Calculated properties

r2SCAN+rVV10 gives Ba2OS [Pmn21, orthorhombic] (at 300 K) a lattice thermal conductivity along the a axis within a single 100 nm grain of 2.1 W/(m K), a b-axis lattice thermal conductivity of a single 100 nm grain of 1.4 W/(m K) and a κL ∥ c (within one 100 nm grain) of 1.5 W/(m K).

r2SCAN meta-GGA gives BaZnOSe [P3m1, trigonal] (at 300 K) a lattice thermal conductivity along the a axis within a single 100 nm grain of 2.9 W/(m K), a b-axis lattice thermal conductivity of a single 100 nm grain of 2.9 W/(m K) and a κL ∥ c (within one 100 nm grain) of 1.7 W/(m K).